DFT-r2SCAN run on Ni16Co13 (I-43m) finished: orbital-resolved DOS at EF for Co 3d (eV⁻¹ per Co atom) = 0.56, orbital-resolved DOS at EF for Ni 3d (eV⁻¹ per Ni atom) = 0.87
DFT-r2SCAN run on HfMnCo2 (P4/mmm) finished: magnetisation μ0M = 1.08 T, P(EF) = 45 %